Simulation summary

* monoclinic zinc metavanadate (No. 5), at 20 GPa: PBEsol ρ_calc 5.101 g/cm^3, average nearest-neighbour interatomic distance 1.719 Å, shortest bond length from Zn to its first coordination sphere 1.872 Å, longest Zn bond length in the first coordination shell 2.131 Å, ΔV/V -27.99 %; vs observed: ZnV2O6 (C2) at ambient pressure: density = 4350 kg/m³